DFT results

When monoclinic CaMg9Si10As20 (C2) is calculated with HSE06, the calculated bandgap energy is 1.8 eV.